Task: estimate the r2SCAN result for B1 Bi1 O3 (P2_1/c).
Answer: G 33 GPa and E-modulus 85 GPa

Task: estimate the r2SCAN result for Cs1 F4 La1 (Pnma).
Answer: G 24 GPa and E-modulus 63 GPa

Q: What does band alignment in G0W0 (on r²SCAN's bands) give for the (0 1 0) Na2 O9 Si4 surface (Ccc2)?
A: The ionisation energy of the most stable surface (G₀W₀) is 8.13 eV and the E_vac − E_CBM (G0W0, most stable face) is -0.43 eV.

Task: estimate the G0W0 from r²SCAN result for ZnVO3F (Pca21).
Answer: theoretical G₀W₀ quasiparticle band gap 3.65 eV